First-principles data

| Compound | Space group | System | Functional | Remark | Result |
|---|---|---|---|---|---|
| rhenium carbide Re2C | No. 194 | - | r2SCAN + spin-orbit coupling | not checked against measurements | λep 0.257; transport e-ph coupling strength in the a direction, λtr,a 0.291; transport electron-phonon coupling constant λtr along c 0.289; logarithmic mean phonon energy, ω_log 30.9 meV |
| gas-phase ion-pair formation e⁻ + n-C6H14 → nPr⁺ (rearranged) + nPr⁻ + e⁻ | - | parent molecule: hexane | B2GP-PLYP-D3(BJ)//ωB97X-D3(BJ) | not checked against measurements | thermodynamic threshold energy at 0 K 10.95 eV |
| one Ir atom on free-standing pristine graphene, at 4% biaxial tension | - | - | RPBE on r2SCAN+rVV10 geometries | not checked against measurements | ΔE‡ for passage through the sheet, relative to the landing site 5.53 eV |
| acid dissociation [WO2F2(H2O)2] ⇌ [WO2F2(OH)(H2O)]⁻ + H⁺ in water | - | - | r2SCAN-D4/SMD//B3LYP-D4 with 12 explicit outer waters | the same calculation in ωB97M-V/SMD missed its lab check; the method's mean absolute error on like measurements is 2.6 log units | acidity constant pK_a at 25 °C 1.2 |
| the aqueous cleavage of the Si-O bond of Si(OSiH3)F2-OSiH3 (a cluster model of SiO2) by HO2⁻ (keeping its O-O bond) | - | 3 further explicit waters, etchant at 1 mol/L, associative path | ωB97M-V/SMD//B3LYP-D4 | this method missed its lab check | electronic energy of the reactant complex relative to the isolated reactants -36.5 kJ mol⁻¹; ΔEel (separated reactants → INT1 adduct) -113.6 kJ mol⁻¹; ΔE‡_elec (separated reactants → TS2, Si–O bond formation) -82.8 kJ mol⁻¹; electronic energy of the second reaction intermediate (adduct) measured from the reactants at infinite separation -91.7 kJ mol⁻¹; ΔE‡ of TS3 for 3 H transfers, measured from the separated reactants -53.0 kJ mol⁻¹; ΔE(IM3, adduct) relative to separated reactants -74.6 kJ mol⁻¹ |
| H–Na pair (neutral atoms, isolated) | - | lowest-energy electronic solution found, head-on encounter, energy as ECM | scalar-relativistic CCSD(T) | not checked against measurements | turning-point distance for a collision energy of 1000 eV 0.0943 Å |
| gas-phase ion-pair formation e⁻ + BMe2(NCO) → BMe(NCO)⁺ + CH3⁻ + e⁻ | - | - | PBE0-D3(BJ)//ωB97X-D3(BJ) | not checked against measurements | thermodynamic threshold energy at 0 K 10.64 eV |
| hcp Ru(0001) / Ti-terminated Mn5Si3-type Ti5Si3(10-10) junction | - | written bottom/top, 17:3 surface unit cells matched, mismatch strain up to 2.5%, each crystal twisted by 13° from the previous one (close-packed rows) | RPBE | the same calculation in r2SCAN missed its lab check; an idealized interface | interfacial work of adhesion, Ti5Si3 overlayer on Ru 4.03 J m⁻² |
| interstitial of O within the atomic layer of free-standing single-layer BiOCl | - | - | dielectric-dependent range-separated hybrid r2SCAN | the same atoms are lower as another defect; such values missed their lab check | (0/-1) thermodynamic transition level above the valence band edge 4.66 eV; (0/-1) thermodynamic transition level below the conduction band edge 0.27 eV; vacuum-aligned ε(0/-1) -4.15 eV; (+2/0) thermodynamic transition level above the valence band edge 1.15 eV; (+2/0) thermodynamic transition level below the conduction band edge 3.78 eV; vacuum-aligned ε(+2/0) -7.65 eV |
| polar o-phase (Pca21) ZrO2 (001) film with 6 layers of metal ions and vacuum on both sides | - | bulk P ∥ c, 2 H2O/face taken up in a 27 Å² cell, P+ and P− faces as cut | r2SCAN+rVV10 | not checked against measurements; the film left that phase as it relaxed, and what it became depends on the search | ⟨dM–O⟩ for μ_3-O at the negative polar surface 2.09 Å; average Bader charge of 3-fold cation-coordinated oxygen at the negatively polarized surface -1.30 e; average bond length of OH coordinated to 2 cations on the negatively polarized surface 2.21 Å; mean q_Bader of OH bound to 2 cations (P− surface) -0.70 e |
| non-defect Hf-O bond near the interface of a-SiO2 covered by a-HfO2 | - | 2.1 Å into the amorphous HfO2 from interface 1, total charge 0, reaction: among the atoms of Hf-O + H2O, a step that breaks Hf-O, Hf-O, Hf-O and O-H and forms Hf-O, Hf-O, Hf-O, Hf-O, Hf-O and O-H | r2SCAN+rVV10 | one path at one site in one model; a more direct path may be much lower; not checked against measurements | apparent activation energy relative to the separated neutral site and gas-phase H2O 1.55 eV |
| Al on Ta's site in a stack of amorphous Al2O3 between TaN(001) electrodes with 4.8 more O per nm² | - | in the interfacial atomic layer of the electrode at interface 1, 5 N and 1 O nearest neighbours, areal density 8.0×10¹³ cm⁻² | DFT-r2SCAN | one site in one model; only its sign was checked against measurements | shift in electron barrier height (positive if the EWF increases) -0.04 eV |
| In-Ga-Zn oxide (amorphous, 4:1:1 metal atomic ratio) | - | O atom (bonded to 2 In and 1 Ga; to 3 In and 1 Ga without the defect; 3.87 Å from the defect) at interstitial H (charge -1; as a hydroxyl; nearest metals In at 2.4 Å, Zn at 2.6 Å, In at 2.8 Å, In at 2.8 Å and In at 3.1 Å) | LAK on r2SCAN geometries | such values missed their lab check; a learned potential made the glass; metals trap two of the electrons, and in HSE06 such forms are almost never as stable as charge +1; includes a lasting rearrangement of the glass | oxygen-17 quadrupolar coupling C_Q 4.87 MHz |
| reaction AlH3(N(CH3)3)* → AlH2(N(CH3)3)* + H* on Al-terminated θ-CuAl2(001) precovered with 8.2 Cl per nm² | - | lateral cell area: 1.46 nm² | RPBE//rev-vdW-DF2 | the saddle has no imaginary mode on a rigid slab; the surface itself rearranges; the layer rearranges into a higher form than its reference, and a lower one may exist; any barrier to entering the layer is left out | transition-state energy referenced to the vapor-phase reactant -0.14 eV |
| gaseous BCl2(OPh) | - | name: dichloro(phenoxy)borane | binary-encounter-Bethe (BEB) theory on Hartree-Fock orbitals with an ωB97M-V threshold | not checked against measurements | total electron-impact ionization cross section at the peak 20.3 Å²; electron energy at which the ionization cross section peaks 77 eV |
| hafnium dioxide(0 0 1) | No. 14 | baddeleyite structure, axes a < b < c, β = 100°, 15.6 Å slab, cut between atomic planes 0.21 Å apart, with O outermost on both sides, reconstructed in a cell of 5.11 × 10.36 Å | DFT-r2SCAN | may be a surface state | depth of the highest filled level below the vacuum level (the lower of its 2 distinct values) 7.92 eV; depth of the highest filled level below the vacuum level (the higher of its 2 distinct values) 7.99 eV |
| Ru(0001) clean surface | - | reaction MoO2Cl* → MoO2* + Cl* (further dissociation; following MoO2Cl2 → MoO2Cl* + Cl*; the grafted Mo is bonded to three Ru of the surface), lateral cell area of 1.01 nm² | r2SCAN+rVV10 | - | TS bond length of the Mo–Cl bond that is cleaved 3.14 Å; lower limit of the transition-state imaginary frequency 96 cm-1 |
| (0001)-oriented wurtzite Al0.67Sc0.33N between shorted (111)-oriented tantalum electrodes | - | 8 cation planes thick, ordered alloy with zigzag chains of the rarer cation, bcc Ta strained to fit the film, single domain, at the interface that the polarization points away from | r2SCAN+rVV10 | not checked against measurements; the electrode is strained by up to 5.3%; an electrode reconstructed; an interface reacted | distance between the film's outermost cation plane and the first electrode plane 2.41 Å; first-layer buckling of the electrode 0.06 Å; σ_Bader (electrode half next to the interface) 3.58 e/nm²; mean QTAIM charge of the outermost N atoms in the film -2.10 e; maximum protrusion of film nitrogen beyond the film's outermost cations 0.81 Å |
| aqueous [GeCl3(OH)3]²⁻ ion | - | octahedral structure, 2S + 1 = 1 | B3LYP-D4/C-PCM with no outer waters | - | O–H bond length for the most positively charged H 0.969 Å; zero-point energy (ZPE) 113.4 kJ mol⁻¹; CN_Ge 6 |
| a 6-atom Pd cluster on hydroxylated α-Al2O3(0001), with 15.3 bridging OH per nm² | - | lowest heaped or upright form | r2SCAN+rVV10 | - | shortest intracluster Pd–Pd distance 2.55 Å; nearest-neighbor distance to a surface O atom 2.19 Å; Bader net charge on the supported cluster (positive = electron-deficient) -0.04 e; ms of the cluster (Hirshfeld, net) 2.0 μB; adhesion energy relative to the free cluster frozen in its supported geometry (positive = bound) 2.76 eV |
| C2 adsorbed on Al/Ni-terminated NiAl(110) | - | - | rev-vdW-DF2 | this method missed its lab check | ΔEf [CH4(g)/H2(g) reference] 3.75 eV |
| adsorbed SiCl4 on the Si0.5Ge0.5(100)-2×1 surface with singly Cl-terminated dimers (one Cl per dimer atom) | - | adsorbed as the whole molecule, 0.82 per square nanometre | r2SCAN+rVV10 | not checked against measurements; one random arrangement of the alloy | E_slab+ads − E_slab − E_ads,free -0.29 eV |
| α-cristobalite SiO2(101) with 4.9 single silanols per nm² | - | S atom (bonded to O and Si of the surface) of adsorbed atomic S, coverage 0.61 per nm² | r2SCAN ΔSCF on r2SCAN+rVV10 geometries | its lab check passed, but had no case like this; at best metastable, as a reacted form is lower; a bond of the surface opens | S 2p3/2 binding energy (referenced to the vacuum level of the adsorbate-free surface, calibrated to one measured line) 169.54 eV |
| SiCl2F_ad → SiCl2_ad + F_ad on RhSi(011) (MnP-type, Si-terminated, axes b < a < c) | - | - | rev-vdW-DF2 | not checked against measurements | reaction energy relative to isolated adsorbed species, without coadsorbate interactions -0.50 eV |